DFT results

According to r²SCAN, Ru2AgCuNi2 [Pm, monoclinic] has a theoretical band gap of 0.0 eV.
According to r2SCAN+rVV10, Co2AgSn4(10-11) [R-3m, rhombohedral] (10.7 Å film) has a theoretical band gap of 0.0 eV.
According to HSE06, the (001) surface of SrCo4Ge6 [I-42m] (4.3 Å film) has a theoretical band gap of 0.0 eV.
According to HSE06, NbRuGe(11-20) [P-6m2, hexagonal] (6.4 Å film) has a theoretical band gap of 0.0 eV.
According to HSE06, Nb5Te4(101) [I4/m, tetragonal] (13.7 Å film) has a theoretical band gap of 0.0 eV.
At the HSE06+D3(BJ) level, C7NH3S [P1, triclinic] (remark: doubtful: this method may have relaxed the cell to another structure than the given one) shows a theoretical band gap of 2.1 eV.
According to HSE06, Sc5As4S(100) [I4/m, tetragonal] (8.5 Å film) has a theoretical band gap of 0.0 eV.
At the HSE06 level, the (100) surface of Ti4MoBi [C2/m] (14.3 Å film) shows a theoretical band gap of 0.0 eV.
At the HSE06 level, VCo2Ge [I4/mmm, tetragonal] shows a theoretical band gap of 0.0 eV.
At the HISS level, Fe4Rh5Cu(101) [P4/mmm, tetragonal] (11.7 Å film) shows a theoretical band gap of 0.0 eV.
At the PBEsol level, the (100) surface of Pb4GeTe5 [I4] (15.0 Å film) shows a theoretical band gap of 0.8 eV.
At the HSE06 level, a thin film exposing the (110) face of ScHfZn2 (about 9 Å thick) shows a theoretical band gap of 0.0 eV.
According to GW (G0W0@r2SCAN), InGa3Al2N6 [P31m, trigonal] has a theoretical band gap of 3.5 eV.
According to HSEsol, MgPdGa(10-10) [P-62m, hexagonal] (21.3 Å film) has a theoretical band gap of 0.0 eV.
At the HSE03 level, Cd2OSe [Pnma] shows a theoretical band gap of 0.3 eV.
At the r2SCAN+D3(BJ)-ATM level, BaIn2Te4(100) [I422, tetragonal] (8.5 Å film) shows a theoretical band gap of 1.8 eV.
At the LAK level, FrRbK2Br3Cl [Pm, monoclinic] shows a theoretical band gap of 4.6 eV.
At the HSE06 level, Mo2RhNi(110) [Pmmm, orthorhombic] (4.4 Å film) shows a theoretical band gap of 0.0 eV.
According to PBEsol, Ta2Pt(001) [I4/mmm, tetragonal] (12.7 Å film) has a theoretical band gap of 0.0 eV.
At the BEEF-vdW level, Mo2ReSSe5 [Cm, monoclinic] shows a theoretical band gap of 0.0 eV.
At the HSE06 level, NaAlSe2 [I4/mcm] shows a theoretical band gap of 3.2 eV.
At the r2SCAN+D3(BJ)-ATM+SOC level, Ca2AuGa [Amm2, orthorhombic] shows a theoretical band gap of 0.0 eV.
According to PBEsol, the (10-11) surface of Mn2Bi3 [R-3c] (8.5 Å film) has a theoretical band gap of 0.0 eV.
According to r²SCAN, CdHg2Zn2Te5(100) [C2, monoclinic] (20.0 Å film) has a theoretical band gap of 1.1 eV.
At the r²SCAN level, MoCr8(101) [I4/mmm, tetragonal] (8.1 Å film) shows a theoretical band gap of 0.0 eV.
According to HISS, Mg2ZrPb [P4/mmm, tetragonal] has a theoretical band gap of 0.0 eV.
According to PBEsol, a thin film exposing the (10-10) face of gallium fluoride (GaF3) (about 7 Å thick, with H for the outermost F) has a theoretical band gap of 4.7 eV.
At the HSE06 level, the (001) surface of Ta2WGe3Si3 [C2] (6.6 Å film) shows a theoretical band gap of 0.0 eV.
At the HSE12 level, ordered Ta0.5Nb0.5Mo(010) [Cmm2, orthorhombic] (9.2 Å film) shows a theoretical band gap of 0.0 eV.
According to HSE06, Lu2NbVO8 [I-4m2, tetragonal] has a theoretical band gap of 5.0 eV.
According to r2SCAN+rVV10, Ta2NiSi2 [C2/m] has a theoretical band gap of 0.0 eV.
According to HSE06, Ta5WPt2 [P-4m2, tetragonal] has a theoretical band gap of 0.0 eV.